Simulation summary

crystal, symmetry, functional, result
SrAg₂S₂, I4/mmm, PET-OMAD-S+D3(BJ) (machine-learned potential), elastic constant C44 18.73 GPa; Poisson's ratio (Hill average) 0.335
CsRbK2OI2, I4mm, PBEsol, volume 37.7 Å³ per atom
ScHfRuNi, F4̄3m, r2SCAN, electron-phonon coupling constant λ 0.263; electrons' mean free path at 300 K 9.267 nm
ZrRhPdCu, Pmmm, PBEsol, transverse speed of sound in a polycrystal 2.934 km/s; elastic Debye temperature 397.9 K